RPBE//rev-vdW-DF2 predicts that the NBN/Mo(110) adsorption system (remark: the same calculation in rev-vdW-DF2 missed its lab check) has a formation energy (against NH3(g), BH3(g) and H2(g)) of -2.06 eV.

RPBE//rev-vdW-DF2 gives adsorbed CH3NCH on Si-terminated CoSi2(111) (remark: the same calculation in rev-vdW-DF2 missed its lab check) a formation energy (against CH4(g), NH3(g) and H2(g)) of 2.81 eV.

rev-vdW-DF2 gives atomic Si adsorbed on Si-terminated TaSi2(10-12) (remark: this method missed its lab check) a formation energy (against SiH4(g) and H2(g)) of -0.34 eV.

DD-PBE0 predicts that a substitutional fluorine impurity (F_O) in amorphous In-Ga-Zn-O of composition In:Ga:Zn = 1:4:1 (O site whose first shell was Ga (1.85, 1.90, 2.13 Å) and Zn (2.20 Å), electron chemical potential at the CBM, atomic chemical potentials set by ½F2 and ½O2) (remark: a learned potential made the glass; not checked against measurements; one site in one model) has a formation energy (charge +1) of -0.02 eV and a formation energy (charge -1) of 0.37 eV.

HSE06 (relaxed in HSE06) predicts that interstitial O in amorphous In-Ga-Zn oxide (In:Ga:Zn = 1:2:1) (at a site where it rests at charge 0 as a peroxide ion, with O bonded to Ga at 1.87 Å, Zn at 2.22 Å, and O bonded to Zn at 1.96 Å, In at 2.15 Å, Fermi level at the conduction band minimum, against ½O2) (remark: a learned potential made the glass; not checked against measurements, and a related check on crystals missed; one site in one model) has a formation energy (charge 0) of 1.21 eV, a formation energy (charge -1) of 0.76 eV and a formation energy (charge -2) of -0.87 eV.

HSE06 (relaxed in HSE06) predicts that one added water molecule (whole or as two hydroxyls) in amorphous In-Ga-Zn oxide (In:Ga:Zn = 2:1:3) (at a site beside a void where it rests at charge 0 as two hydroxyls, with O bonded to Zn at 2.01 Å, In at 2.18 Å, In at 2.30 Å, and O bonded to Zn at 1.92 Å, In at 2.13 Å, Fermi level at the conduction band minimum, against water vapour) (remark: a learned potential made the glass; not checked against measurements, and a related check on crystals missed; without dispersion; one site in one model) has a formation energy (charge 0) of -0.81 eV.

rev-vdW-DF2 predicts that NH(ads) on NiAl(110) with Al/Ni termination (remark: this method missed its lab check) has a formation energy (against NH3(g) and H2(g)) of -0.32 eV.

RPBE//rev-vdW-DF2 predicts that atomic H adsorbate/Al3Sc(111) (mixed Al/Sc termination) (remark: the same calculation in rev-vdW-DF2 missed its lab check) has a formation energy (against H2(g)) of -0.30 eV.